First-principles data

Crystal & Symmetry & System & Method & Density of states within about 0.4 eV of the Fermi level [states/eV per atom] \\
\hline
MoNbSe$_4$ & P$\bar{3}$m1, no. 164 & ε_[11$\bar{2}$0] = -3%, uniaxial & HSE06+D3(BJ) & 0.306 \\